First-principles data

Q: What does GGA-PBEsol give for Sr5Pt2Sn (I4/mcm, tetragonal)?
A: The B0 is 35 GPa.

Task: estimate the GGA-PBEsol result for CuGe2As3 (Imm2, orthorhombic).
Answer: B0 72 GPa

Q: What does PET-OMAD-S (machine-learned potential) give for ordered Mg0.2Zn0.8Se0.8Te0.1S0.1 (C2, monoclinic)?
A: The B0 is 58 GPa.

Q: What does GGA-PBEsol give for Ti3AlO (Cmcm)?
A: The B0 is 153 GPa.